Computed values

Q: What does r²SCAN give for Ta4Zn5 (space group I4/mmm)?
A: The E_f is -0.06 eV per atom.